Computed values

Crystal; Space group; System; Method; Remark; Result
amorphous phase of In-Ga-Zn-O with 3:1:1 cation stoichiometry; -; "In atom (bonded to 4 O; to 5 O without the defect; 2.16 Å from the defect) at an O vacancy (charge 0; the missing O was bonded to 2 In and 2 Zn; nearest metals In at 1.7 Å, Zn at 2.1 Å, In at 2.2 Å, Zn at 2.6 Å and Ga at 3.2 Å)"; LAK on r²SCAN geometries; "such values missed their lab check, which had only other elements; a learned potential made the glass"; indium-115 quadrupolar coupling C_Q 317 MHz
clean NiSi(010) surface (indexed in Pnma with b as the shortest axis); -; "surface Si atom (bonded to 4 Ni and Si, and to F of the adsorbate; 0.1 Å above the adsorbate-free surface's top heavy atom) beside reacted hexafluorobutadiene (split into C4F5 (on Ni and Si) and F (on Si)), adsorbate coverage of 0.89 per nm²"; r²SCAN ΔSCF on r²SCAN+rVV10 geometries; "its lab check passed, but had no case like this; the thin slab distorts; the surface is metastable, as it has a lower form; other products may be lower"; "Si 2p3/2 binding energy (referenced to the Fermi level, calibrated to one measured line) 100.19 eV; Si 2p3/2 BE shift from the substrate signal 0.62 eV; Si 2p3/2 XPS shift due to initial-state effects, measured from the substrate's own peak 0.35 eV; Si 2p3/2 XPS shift due to final-state effects, measured from the substrate's own peak 0.27 eV"
amorphous phase of In-Ga-Zn-O with 1:1:2 cation stoichiometry; -; "Zn atom (neighbours O at 1.91, 1.93 and 1.98 Å; H at 1.80 Å; nearest metal Zn at 2.67 Å; 1.8 Å from the defect) at interstitial H (charge 0; as H on metal; nearest metals Zn at 1.8 Å, Zn at 1.8 Å, Ga at 2.5 Å, Zn at 2.9 Å and Zn at 3.0 Å)"; HSE06 on r²SCAN geometries; "a learned potential made the glass; the structure isn't a minimum in HSE06; the isotropic part lacks core polarization; this form is never the stable one in HSE06"; "isotropic ⁶⁷Zn hyperfine coupling constant -46.3 MHz; smallest-magnitude principal value of the ⁶⁷Zn hyperfine tensor -30.0 MHz; intermediate-magnitude principal value of the ⁶⁷Zn hyperfine tensor -49.0 MHz; largest-magnitude principal value of the ⁶⁷Zn hyperfine tensor -59.7 MHz"
ZnEt2 adsorbed on bare Ru(0001); -; coverage 0.63 per nm², reacted: split into ZnC2H5 (on Ru) and C2H5 (on Ru), 1 Zn-C bond opened; rev-vdW-DF2; -; shortest bond from adsorbate C to surface Ru 2.18 angstrom
gas-phase dissociative electron attachment e⁻ + In(allyl)2 → In(allyl)⁻ + allyl; -; -; PBE0-D3(BJ)//ωB97X-D3(BJ); not checked against measurements; thermochemical threshold Eth(0 K) 0.04 eV
substitutional Al impurity at a lattice site 3.7 Å beneath the (110) surface of Cu; -; -; BEEF-vdW on rescaled rev-vdW-DF2 geometries; the same calculation in rev-vdW-DF2 missed its lab check on pure metals; substitutional energy of Al at the Cu site (μ_Al and μ_Cu from the pure solids) -0.64 eV
perovskite SrTiO3 with 1 La for Sr and 1 Al for Ti in 4 formula units; -; lowest arrangement found, (111) film clamped to the lattice of SrRuO3, space group P1, pseudocubic axes a ≤ b ≤ c, single domain at 0 K and fixed strain; r²SCAN+rVV10 with PBEsol's Born charges and ε∞; "this method missed its lab check; functionals disagree on how polar it is; for one orientation of the dopants; the cell is polar, so this may be a frozen ferroelectric's response; omits the quantum motion that keeps real SrTiO3 non-polar"; "ΔD/(ε0 ΔE) normal to the film between E = ±1 MV/cm 115; out-of-plane polarization change ΔP⊥ under a field of 1 MV/cm applied in the stiffer sense 8.05 μC cm⁻²; out-of-plane energy storage density at 1 MV/cm (stiffer polarity) 3.68 J/cm³"
an O vacancy in amorphous In-Ga-Zn oxide (In:Ga:Zn = 10:1:1); -; Fermi level at the conduction band minimum, against ½O2; DD-PBE0; "a learned potential made the glass; not checked against measurements"; std. dev. over samples of the combined lowest formation energy and long-range migration barrier, charge +2 0.22 eV
a free-standing (001) film of 2 cation layers cut from polar orthorhombic (Pca21) ZrO2; -; polar axis c, 1×2 cell, with 1 × (O²⁻ added on the positive face and O²⁻ taken off on the negative face) per 53 Å² cell, faces named by its polarization as cut; PBEsol on r²SCAN+rVV10 geometries; "not checked against measurements; the film left that phase as it relaxed, and what it became depends on the search"; "slab energy in excess of the bulk crystal divided by the total area of both surfaces 1.279 J m⁻²; relative energy with the bulk monoclinic (P21/c) phase set to zero 1117.8 meV per cation; vacuum level step across the film (positive-polarization side minus negative-polarization side) 0.27 eV"
the aqueous reaction CH3C(O)OOH + SiH2(OH)(SiH2SiH3) → CH3COOH + SiH2(OH)(OSiH2SiH3); -; undissociated molecules at 1 mol/L in pure water, no explicit solvent; r²SCAN-D4/SMD//B3LYP-D4; checked against only a few measurements; reaction free energy at 25 °C -504.4 kJ/mol
yttrium aluminum nitride (YAl3N4); Cm; Ti substituting for Y, ordered alloy; hybrid DFT (HSE06); this method missed its lab check on levels; "ZPL energy for hole capture by the 0 charge state 3.35 eV; relaxation energy for hole capture in charge state 0 0.83 eV; mean phonon energy of the q → q + 1 hole-capture transition with q = 0 87 meV; Huang–Rhys factor (lower bound) for hole capture in the 0 charge state 9.6; classical barrier height Eb for nonradiative h⁺ capture at q = 0 1.90 eV; Eem (radiative h⁺ capture, initial charge 0) 2.52 eV"
amorphous HfO2 with 6.7 OH per nm²; -; inhibitor layer of pivalic acid (bound by tBuCOOH + OH* → C5H9O2* + H2O), 1.19 nm² cell, 0.8 molecules per nm²; r²SCAN+rVV10; one patch of a glass that a learned potential made; "van der Waals surface coverage 0.24; largest gap diameter 8.8 angstrom; mean height of the topmost atoms of the molecules above the surface 5.3 angstrom"
the gas-phase dissociative electron attachment e⁻ + Bi(OMe)2 → Bi(OMe) + OCH3⁻; -; -; r²SCAN-D4//ωB97X-D3(BJ); not checked against measurements; thermochemical threshold Eth(0 K) 0.68 eV
tetragonal (P42/nmc) ZrO2 with Sr on 6.25% of the cation sites and compensating vacancies on 3.12% of the O sites; -; clamped to the polar phase's (001) plane at 0% biaxial strain, in its own lowest orientation, one quasi-random Zr30Sr2O62 cell; r²SCAN+rVV10; "this method missed its lab check; the tetragonal cell is distorted, and is tetragonal only on average"; "εr^S (static, mean) 36.9; static relative permittivity perpendicular to the film plane, strain held fixed, 4-fold axis lying in the plane 44.3; smallest eigenvalue of the static εr tensor at zero strain change 23.6; intermediate principal static dielectric constant at constant strain 35.0; highest principal component of the static clamped-strain permittivity 52.2"
La3Tl5 intermetallic; Cmcm; r²SCAN geometry, b < a < c setting; PBEsol + Boltzmann transport with a constant mean free path; the same calculation in r2SCAN missed its lab check; "Hall carrier concentration nH at 295 K (from the magnitude of the mean RH) 3.46 ×10²² cm⁻³; carrier Hall mobility normalised to a mean free path of 1 nm at 295 K 0.598 cm²/(V s)"
hydroxylated α-Al2O3(0001), with 15.3 bridging OH per nm²; -; reaction O-H* + ZrCp(NMe2)3 → O-Zr(C5H5)(NMe2)2* + HNMe2 (first ligand exchange), 1.37 nm² cell; r²SCAN+rVV10; -; "q_Bader of the reacting O atom at the TS -1.47 e; q_Bader of the reacting H atom at the TS 0.54 e; q_Bader of the reacting Zr atom at the TS 2.36 e; q_Bader of the reacting N atom at the TS -1.23 e"
tetragonal P42/nmc Hf0.5Zr0.5O2 with Co substituting 9.38% of the cation sites and charge-compensating vacancies on 4.69% of the O sites; -; fully relaxed Zr15Hf14Co3O61 supercell, one special quasi-random structure; DFT (PBEsol); "the same calculation in r2SCAN+rVV10 missed its lab check; the tetragonal cell is distorted, and is tetragonal only on average; the gap is narrow, which makes responses unsure"; "εr^S (static, mean) 30.5; smallest eigenvalue of the static εr tensor at zero strain change 23.3; intermediate principal static dielectric constant at constant strain 30.3; highest principal component of the static clamped-strain permittivity 38.0"
Si0.5Ge0.5(100)(2×1) with one F per dimer atom; -; etch step (*Si)2(*SiF)GeF → the surface without it + GeF2(g) (GeF2 leaving, with its neighbour's F), starting geometry around one Ge atom: Ge-F bond of 1.74 Å, Ge-Si bonds of 2.40, 2.41 and 2.46 Å, in a cell of 1.22 nm²; HSE06-D3(BJ)//r²SCAN+rVV10; "r2SCAN+rVV10 missed its lab check on desorption; for the first to leave a perfect terrace; one random arrangement of the alloy; other bonds change too"; ΔE to the separated products 4.46 eV
neutral Ca atom interacting with a neutral Au atom in vacuum; -; lowest-energy electronic solution found; scalar-relativistic r²SCAN; -; "excitation energy from the lowest to the next electron configuration found at 0.3 Å 0.41 eV; excitation energy from the lowest to the next electron configuration found at 0.35 Å 0.16 eV; excitation energy from the lowest to the next electron configuration found at 0.4 Å 0.69 eV; excitation energy from the lowest to the next electron configuration found at 0.45 Å 0.06 eV; excitation energy from the lowest to the next electron configuration found at 0.5 Å 0.26 eV; excitation energy from the lowest to the next electron configuration found at 0.6 Å 0.29 eV"
HNEt2 adsorbed on β-Si3N4(0001) with 6.0 NH2 and 6.0 NH per nm²; -; adsorbed as the whole molecule, 0.67 per square nanometre; rev-vdW-DF2//r²SCAN+rVV10; not checked against measurements; adsorption energy, defined as E(adsorbate/surface) − E(surface) − E(free adsorbate) -0.44 eV
amorphous phase of In-Ga-Zn-O with 5:1:3 cation stoichiometry; -; "O atom (bonded to 2 In and 2 Zn; 3.97 Å from the defect) at interstitial H (charge +1; as a hydroxyl; nearest metals Ga at 2.4 Å, Zn at 2.5 Å, Zn at 2.6 Å, Zn at 3.1 Å and Ga at 3.2 Å)"; HSE06 on r²SCAN geometries; "such values missed their lab check; a learned potential made the glass; includes a lasting rearrangement of the glass"; C_Q(¹⁷O) 1.88 MHz
niobium arsenide; I41md; isolated 0.59 nm thick (001) slab, 4-atomic-layer slab, asymmetric termination, ordered O adsorption on the Nb-terminated top side at a coverage of 8.3 × 10¹⁴ atoms/cm²; DFT (r2SCAN); -; "vertical distance of oxygen above the slab's uppermost atom 1.01 angstrom; minimum distance between adsorbed O and its nearest Nb neighbor 2.01 angstrom"
RhPb; P6/mmm; r2SCAN structure; HSE06 + Boltzmann transport with a constant mean free path; "the same calculation in r2SCAN missed its lab check; so anisotropic that a polycrystal's value can lie far from the mean"; Hall carrier concentration nH at 295 K (from the magnitude of the mean RH) 0.895 ×10²² cm⁻³
amorphous Si2N2O with surface NH2 (1.7 nm⁻²), OH (3.4 nm⁻²) and NH (3.4 nm⁻²); -; "band of the N-H stretch of hydrogen-bonded NH bonded to two Si (the lower in wavenumber of 2 such; one mode per cell), 1.2 nm² surface cell"; rev-vdW-DF2; "such values missed their lab check in r2SCAN+rVV10; one small patch, and a learned potential made the glass"; harmonic vibrational wavenumber ν̃ 3287 cm⁻¹